DFT results

Crystal  System  Theory  Remark  ⁷¹Ga quadrupole coupling constant (C_Q) [MHz]  ηQ
InGaZnO₄ (amorphous)  Ga atom (bonded to 4 O; 2.97 Å from the defect) at interstitial H (charge +1; as a hydroxyl; nearest metals Ga at 2.4 Å, Zn at 2.5 Å, Zn at 2.7 Å, Zn at 2.8 Å and Ga at 3.0 Å)  DFT-r2SCAN  such values missed their lab check; a learned potential made the glass  14.0  0.50